Calculated properties

According to r2SCAN on HSE06 geometries, a substitutional Cu impurity in Si-I (charge -2, spin 1/2, about Cs symmetry, nucleus: Si with 4 Si at 2.36 to 2.37 Å, 2.37 Å from the atom with the most spin, mean of 2 alike) (remark: the isotropic part lacks core polarization) has a Si-29 contact hyperfine constant of -13.4 MHz and a silicon-29 dipolar hyperfine coupling constant (A∥ − A_iso)/2 of -2.27 MHz.